{"compound": "Si0.5Ge0.5(100)-p(2×2) (clean, buckled dimers)", "system": "one impact of a neutral 15 eV Ar atom, incident along the normal, aimed at a point 0.1 Å from the highest atom, which is Ge, on a line that passes 0.09 Å from Ge at the top and 1.84 Å from Ge 1.7 Å below the top, slab at 0 K", "method": "r2SCAN molecular dynamics", "remark": "not checked against measurements; the slab is thin for this impact; one trajectory, not a mean", "kinetic energy of the reflected Ar [eV]": 0.90, "share of its energy that the reflected Ar keeps [%]": 6.0, "exit angle of the reflected Ar (from the normal) [degrees]": 21, "scattering angle of the reflected Ar (from its incident direction) [degrees]": 159}
{"compound": "interstitial B beneath the Si-terminated (011) surface of MnP-type RhSi", "system": "cell axes with b < a < c, 1.3 B/nm², most stable site 2.15–4.3 Å below the surface", "method": "BEEF-vdW on rescaled rev-vdW-DF2 geometries", "remark": "the same calculation in rev-vdW-DF2 missed its lab check on pure metals", "absorption energy (B taken from gaseous BH3 minus 3/2 H2, negative if exothermic) [eV]": 0.33, "energy relative to B on the surface [eV]": 0.14}
{"compound": "amorphous In-Ga-Zn oxide (In:Ga:Zn = 1:1:4)", "system": "In atom (bonded to 5 O; 3.36 Å from the defect) at an O vacancy with one H 4.2 Å away (charge -1; as H on metal; the missing O was bonded to 1 In and 3 Zn; the metals nearest to the vacant site are Ga at 1.5 Å, In at 1.8 Å, Zn at 2.5 Å, Zn at 2.6 Å and Zn at 3.3 Å)", "method": "HSE06 on r2SCAN geometries", "remark": "such values missed their lab check, which had only other elements; a learned potential made the glass; metals trap two of the electrons, and in HSE06 such forms are almost never as stable as charge +1", "quadrupole coupling C_Q of ¹¹⁵In [MHz]": -170}
{"compound": "Σ9 (552)/(-1-12)[1-10] asymmetric tilt grain boundary in bcc Ta", "method": "r²SCAN", "remark": "this method missed its lab check; may depend on the cell's size", "grain boundary energy [J/m²]": 1.338, "excess volume per area [Å]": 0.23}
{"compound": "substrate-free ZrO2 film 6 cation layers thick, cut parallel to the (-111) plane of the monoclinic P21/c crystal", "system": "clean surfaces, 1 Ba substituting for Zr and 1 O vacancy per 44 Å² cell, dopants in the subsurface (second) cation layer", "method": "LDA on r2SCAN+rVV10 geometries", "remark": "not checked against measurements", "solution energy (taking up rock-salt BaO and giving off monoclinic ZrO2) [eV per Ba]": 1.245, "change on doping in the vacuum-level step (face near the dopants minus far face) [eV]": -0.37}
{"compound": "amorphous InGaZnO4 with a low mass density of 5.24 g cm⁻³", "system": "O atom (bonded to 2 In, 1 Ga and 1 Zn; 2.89 Å from the defect) at an O vacancy with one H 2.8 Å away (charge -1; as H on metal; the missing O was bonded to 2 Ga and 2 Zn; the metals nearest to the vacant site are Ga at 1.5 Å, Ga at 1.6 Å, Zn at 2.5 Å, Zn at 2.8 Å and Ga at 3.6 Å)", "method": "r²SCAN", "remark": "such values missed their lab check; a learned potential made the glass; metals trap two of the electrons, and in HSE06 such forms are almost never as stable as charge +1", "quadrupole coupling C_Q of ¹⁷O [MHz]": -2.04, "field-gradient asymmetry η": 0.66}
{"compound": "bare α-Al2O3(0001)", "system": "reaction BCl3 → BCl2* + Cl* (dissociative adsorption), 1.37 nm² cell", "method": "RPBE//r2SCAN+rVV10", "remark": "r2SCAN+rVV10 missed its lab check on barriers", "activation barrier (from the adsorbed state) [eV]": 0.02, "transition-state energy (relative to the separated reactants) [eV]": -0.95}
{"compound": "aqueous W-O scission with HCl as the etching species (WO2(OH)-OWO2OH cluster for WO3)", "system": "3 additional explicit water molecules, 1 M preassociated etchant, incoming ligand binds to the metal first", "method": "LC-ωPBE-D3(BJ)/SMD//B3LYP-D4", "remark": "this method missed its lab check; the change with temperature is unreliable; the metal has fewer neighbors than in many solids, so may react far more easily than its film; the metal may hold too few waters; ωB97M-V's barriers on metals are below measured ones; forms with a further bridge, which can be much lower, were left out", "log10 of the Eyring rate per bond in s⁻¹ (80 °C, 1 mol/L of preassociated etchant)": 5.9}
{"compound": "β-Si3N4", "space_group": "P63/m", "system": "interstitial H next to interstitial H, net spin 0 μB at charge +2 and 1 μB at charge +1", "method": "DD-r2SCAN", "remark": "one charge is never the lowest (negative U); the pair isn't bound at some charges; such values missed their lab check", "relaxation energy (charge +2, from the geometry of charge +1) [eV]": 4.55}
{"compound": "Ge-substituted Pca2₁ Hf0.75Zr0.25O2, 6.25% of cation sites", "system": "zero pressure, single Hf23Zr7Ge2O64 SQS realization, lowest switching path found with all atoms free to move independently, 32 f.u.", "method": "LDA", "remark": "not checked against measurements", "switching barrier [meV per formula unit]": 31.4}
{"compound": "clean hexagonal La2O3(0001)", "system": "O atom (in C5H7O2; bonded to C, and to 2 La of the surface) of reacted acetylacetone (enol) (split into C5H7O2 (on La) and H (on O)), adsorbed at a surface density of 0.83 × 10¹⁴ per cm²", "method": "r2SCAN on r2SCAN+rVV10 geometries", "remark": "other products may be lower; a little less sure, as it converged slowly", "Bader charge of O (with the core hole, counting its charge) [e]": -0.76, "adsorbate's gain of Bader electrons with the core hole (which overstates the charge transfer)": 0.16}
{"compound": "trigonal tantalum hemicarbide", "space_group": "P-3m1", "system": "Cd solute, element-rich limits at μi = μi(pure element) or where a vacancy formation energy reaches zero, other compounds neglected", "method": "r²SCAN", "remark": "this method missed its lab check", "equilibrium activation energy of diffusion by Ta vacancies, from its most stable site (Ta-rich) [eV]": 8.37, "equilibrium activation energy of diffusion by Ta vacancies, from its most stable site (C-rich) [eV]": 7.27}